cadmium manganese oxide CdMn2O3 (space group No. 9) by r2SCAN+U -> E_form -1.72 eV per atom
Ni3Te2S2 (space group R-3c) by r²SCAN -> E_form -0.24 eV per atom
PaGeTe (space group No. 139) by r²SCAN -> E_form -0.84 eV per atom
KYSiSe4 (space group P21) by r2SCAN+rVV10 -> E_form -1.43 eV per atom
NaBiPoI2 (space group R3m) by optB86b-vdW -> E_form -0.68 eV per atom
lithium manganese fluoride LiMn2F6 (space group No. 102) by r2SCAN+U -> E_form -2.93 eV per atom
ScAl2 (space group P6/mmm) by r²SCAN -> E_form -0.50 eV per atom; vs measured: ScAl2 (Fd-3m): formation enthalpy = -141.6 kJ/mol (reaction calorimetry)
cesium sodium titanium chloride Cs2NaTiCl6 (space group No. 225) by GGA-PBE -> E_form -1.89 eV per atom
molybdenum beryllium boride MoBeB2 (space group No. 12) by GGA-PBE -> E_form -0.07 eV per atom
RbBiF6 (space group P42/mcm) by PBE0 -> E_form -2.27 eV per atom
CuOHF (space group No. 19) by r2SCAN+rVV10 -> E_form -1.34 eV per atom
lutetium cobalt hydride LuCoH6 (space group No. 166) by r²SCAN -> E_form -0.35 eV per atom
Sc-Hf-Co-Ni compound Sc5Hf5Co2Ni7 (space group No. 1) by r²SCAN -> E_form -0.36 eV per atom
Bi2SeS2 (space group No. 156) by r2SCAN+D4 -> E_form -0.43 eV per atom
lithium uranium sulfide Li9U2S8 (space group No. 166) by r²SCAN -> E_form -1.57 eV per atom
palladium zirconium fluoride Pd2ZrF8 (space group No. 97), no spin by r²SCAN -> E_form -2.50 eV per atom
calcium cobalt nickel germanide Ca2CoNiGe4 (space group No. 38) by r²SCAN -> E_form -0.49 eV per atom
tungsten molybdenum silicide W2MoSi6 (space group No. 12) by GGA-PBE -> E_form -0.39 eV per atom
Sr-Ir-In compound Sr2Ir2In (space group No. 15) by r²SCAN -> E_form -0.44 eV per atom
magnesium platinum arsenide Mg4Pt2As (space group No. 123), no spin by r²SCAN -> E_form -0.75 eV per atom
CaNbF6 (space group Fm-3m) by r²SCAN -> E_form -3.62 eV per atom
scandium chromium zirconium fluoride ScCr2ZrF12 (space group No. 1) by r2SCAN+U -> E_form -3.57 eV per atom
cesium oxide Cs2O (space group No. 227) by GGA-PBE -> E_form -0.97 eV per atom; vs measured: Cs2O (hexagonal, R-3m): formation enthalpy = -346 kJ/mol, or -1.195 eV/atom (298 K)
RbLuS2 (space group R-3m) by r2SCAN+rVV10 -> E_form -2.13 eV per atom